Calculated properties

In$_{3}$GaTe$_{2}$Se$_{2}$ [Cm, No. 8] by PET-OMat-S+D3(BJ) (machine-learned potential) -> average volume per atom 31 A^3/atom
Ga$_{4}$AlAs$_{5}$ (100) surface [I-4, No. 82], film thickness 13.5 Å by PBEsol -> CBM depth below vacuum 4.1 eV
InSb3Te6, sheet by HSEsol -> calculated largest spacing between adjacent energy levels near the Fermi level 0.567 eV, calculated energy gap between occupied and unoccupied states 0.567 eV
Ag2CuSn [P21/m], (010) surface, 6.8 Å film by PET-OMAD-S (machine-learned potential) -> surface energy σ 0.9 J m⁻²
GdN [Fm-3m] by PBEsol -> magnetic moment per atom 3.5 μ_B/atom; vs expt.: saturation moment per atom = 3.5 μB
Cs$_{4}$AgAu$_{3}$O$_{4}$ [Fmm2, No. 42] by r2SCAN+rVV10 -> incompressibility 29 GPa
SnSi$_{11}$ [P3m1, No. 156], P dopant on a Si site (site 7 of 11), 1 in every 44 substituted by PBEsol (remark: doubtful) -> total magnetization of the cell 0.475 Bohr magnetons, highest spin magnetic moment among all atomic sites 0.057 Bohr magnetons
BiSbSeTe$_{2}$ [R3m, No. 160], 2D form, layer number N = 1 by PBE+D3(BJ) (remark: doubtful) -> CBM depth below vacuum 4.1 eV